## B-Gd2O3
GGA-PBEsol results
shortest interatomic distance involving Gd: 2.215 angstrom